Computed values

With HSE06 hybrid DFT, we obtain for substitutional scandium on the aluminum site adjacent to an aluminum vacancy defect in wurtzite AlN (charge 0, spin 3/2, about Cs symmetry, nucleus: Al with 4 N at 1.87 to 1.89 Å, 1.87 Å from the atom with the most spin, mean of 2 alike, the lower in isotropic coupling's size of 2 such) (remark: the isotropic part lacks core polarization) a principal ²⁷Al hyperfine value (smallest in size) of -8.03 MHz, a principal ²⁷Al hyperfine value (middle in size) of -9.10 MHz and a principal ²⁷Al hyperfine value (largest in size) of -9.21 MHz.

With HSE06 hybrid DFT, we obtain for substitutional nickel on the aluminum site in alpha-Al2O3 in R-3c, #167 (charge -1, spin 1, about C3 symmetry, nucleus: Al with 6 O at 1.82 to 1.98 Å, 3.52 Å from the atom with the most spin, mean of 3 alike) (remark: the isotropic part lacks core polarization) a principal ²⁷Al hyperfine value (smallest in size) of 0.62 MHz, a principal ²⁷Al hyperfine value (middle in size) of 0.92 MHz and a principal ²⁷Al hyperfine value (largest in size) of 2.22 MHz.